DFT results

compound; symmetry; functional; remark; lowest zone-center optical phonon frequency (negative if imaginary) [cm^-1]
ZnRhTe; F-43m, No. 216; PBEsol; -; 140.6
ordered Ba0.5Sr0.25Ca0.25Te; P2/m, No. 10; N12; -; 43.37
FeNiAl2; P4/mmm, No. 123; HSE12s; doubtful: differences from other cells or methods may come from unequal k-meshes, smearings or other settings; 202.1
ZnSi2O5; C2/c; MACE-MPA-0 (machine-learned potential); -; 54.49